Computed values

We ran r2SCAN with HSE06 band edges on germanium-site gadolinium in alpha-quartz GeO2 (remark: a further charge may be stable; this method missed its lab check) and found that its minimum stable charge q$_{min}$ is -1 e.